{"formula": "Mn₃P", "sg": "#63", "measured": "Mn3P (I-4): density 6.7 g/cm³", "xc": "DFT-r2SCAN", "remark": "not the ground state", "density [g/cm^3]": 6.235, "average nearest-neighbor distance [angstrom]": 2.385, "unit-cell parameter a [angstrom]": 3.544, "unit-cell edge length b [angstrom]": 16.26, "c-axis length [angstrom]": 3.620, "mean distance d_avg of the 9 nearest atoms from the P site [angstrom]": 2.485}
{"formula": "C10H14N4O3", "sg": "P-1", "case": "at 2 GPa", "xc": "HSE06+D3(BJ)", "remark": "doubtful: the cell isn't fully relaxed", "calculated lowest direct bandgap [eV]": 3.595, "hole conductivity effective mass (directional harmonic mean) [m_e]": 5.552}
{"formula": "Ta₁₀Nb₃", "sg": "#2", "xc": "DFT-r2SCAN", "calculated bandgap [eV]": 0.00}
{"formula": "AmAs", "sg": "#166", "xc": "DFT-r2SCAN", "remark": "not the ground state", "E_f [eV/atom]": -1.31}